r²SCAN gives PbCd3SeS3 in Cm an isotropic aggregate VS of 1.480 km/s and a ΘD (elastic) of 165.3 K.
PET-OMat-S (machine-learned potential) predicts that Mn2Fe3Co6Ge in Immm has an isotropic aggregate VS of 3.240 km/s and a ΘD (elastic) of 473.1 K.
MACE-MPA-0 (machine-learned potential) predicts that Co4Sb4Te3S in P1 has an isotropic aggregate VS of 2.711 km/s and a ΘD (elastic) of 329.7 K.
MACE-MPA-0 (machine-learned potential) gives MgZn2Cd3SeSTe4 in Cm an isotropic aggregate VS of 1.737 km/s and a ΘD (elastic) of 184.8 K.
PET-OMat-S (machine-learned potential) gives Pd2CoNiSn8 in I4/mmm an isotropic aggregate VS of 1.413 km/s and a ΘD (elastic) of 169.9 K.
GGA-PBEsol predicts that Ca2SnSiO6 in C2/m has an isotropic aggregate VS of 4.369 km/s and a ΘD (elastic) of 655.5 K.
MACE-MPA-0 (machine-learned potential) gives RhCo3Ir5 in Imm2 an isotropic aggregate VS of 3.154 km/s and a ΘD (elastic) of 439.1 K.
MACE-MPA-0 (machine-learned potential) predicts that Ac4O4Br3Cl in I4mm has an isotropic aggregate VS of 1.978 km/s and a ΘD (elastic) of 231.0 K.